Computed values

bare m-HfO2(001) surface, surface Hf atom (bonded to 5 O, and to N of the adsorbate; 0.8 Å below the adsorbate-free surface's top heavy atom) beside intact adsorbed NH3, adsorbed at an areal density of 0.95/nm² by r²SCAN ΔSCF on r²SCAN+rVV10 geometries (remark: its lab check passed, but had no case like this; the surface is metastable, as it has a lower form; less sure for a transition metal in a compound) => E_B(Hf 4f7/2) − E_B(substrate Hf 4f7/2) 0.02 eV, initial-state contribution to the Hf 4f7/2 core-level shift relative to the substrate peak -0.16 eV, final-state (screening) contribution to the Hf 4f7/2 binding energy shift from the substrate line 0.18 eV